Computed values

When ordered In0.375Ga0.625P0.25As0.75 (R3m) (under biaxial strain of -0.8% in the (0001) plane) is calculated with HSE06, the calculated E_g is 0.7 eV.